Computed values

* C2I4O2Pt2 [C2/c], -2.25% biaxial strain in the (001) plane: HSE06+D3(BJ) (remark: doubtful) electron effective mass 1.84 m_e
* C4H4GaI3N2 [P-1, no. 2], biaxially strained by -2.4% in the (010) plane: r2SCAN+D3(BJ) electron effective mass 4.35 m_e
* Pb3ZrTi2O9 [Pm, no. 6], +2.4% [001] uniaxial strain, lateral dimensions fixed: PBEsol (remark: doubtful) electron effective mass 1.63 m_e
* Sc2AlBN4 [Pm, no. 6], in the Ga2AlBN4 lattice: r2SCAN electron effective mass 0.57 m_e
* C10H18Br2N4S2Sn [P-1, no. 2], +1.2% uniaxial deformation along [010]: HISS (remark: doubtful: the cells may differ in a second way, such as a distortion that only some of them made, so their differences needn't come from the stated change) electron effective mass 2.13 m_e
* Cd2Mg4S5Se [P3m1, no. 156], strained +3% in shear between [11-20] and [0001]: PBEsol electron effective mass 0.21 m_e
* Cs2SnCl5Br [I4mm, no. 107], in the Cs2GeCl5Br lattice: r2SCAN electron effective mass 0.52 m_e
* Rb2AuRhF6 [Fm-3m, no. 225], in the Rb2AgRhF6 lattice: PBEsol electron effective mass 0.68 m_e
* CSe2 [Pa-3, no. 205], external pressure of 0.5 GPa: GLLB-SC electron effective mass 1.90 m_e
* chalcopyrite-type ZnSiP2, biaxially strained by -0.8% in the (110) plane: N12 electron effective mass 0.36 m_e [lab value: unstrained ZnSiP2 (I-42d): electron mass 0.11 m_e]
* CaAlCl5 [C2/c, no. 15], in the CaTiCl5 lattice: PBEsol electron effective mass 0.53 m_e
* GaAlSe2 [P-6m2, no. 187], biaxially strained by -1% in the (0001) plane: PBEsol+D3(BJ) electron effective mass 0.56 m_e
* PbMg2Zn2SeTe4 [Cm, no. 8]: r2SCAN electron effective mass 0.30 m_e
* YScTl2S4 [P2/m]: mBJ (remark: doubtful) electron effective mass 1.20 m_e
* Y2O2Te [I4/mmm, no. 139], +2% equibiaxial strain in (110), other strain components zero: rSCAN (remark: doubtful) electron effective mass 1.58 m_e
* Ca4SbBr5 [C2/m, no. 12], +3% [010] uniaxial strain, lateral dimensions fixed: HSE06 electron effective mass 0.50 m_e